Computed values

formula & space group & method & result \\
\hline
In4GdLa3 & P4/mmm & PET-OMat-S (machine-learned potential) & lowest optical phonon at the zone centre (negative if imaginary) 42.69 cm⁻¹ \\
TiCaF6 & Fm-3m & DFT-PBEsol & theoretical band gap 4.87 eV \\
Rb2KCs3O6 & Imm2 & hybrid DFT (HSE06) & lattice constant a 6.300 Å; lattice constant b 12.72 Å; lattice constant c 7.311 Å; density 3.995 g/cm³; mean distance to the nearest neighbour 2.170 Å; shortest distance from Rb to its first shell of neighbours 2.817 Å \\
In2NbZr3C2 & P3m1 & SevenNet-l3i5 (machine-learned potential) & shear modulus (Hill average) 53.51 GPa; Young's modulus (Hill average) 139.4 GPa; elastic constant C11 193.8 GPa; elastic constant C12 80.47 GPa; elastic constant C13 79.56 GPa; elastic constant C33 191.6 GPa \\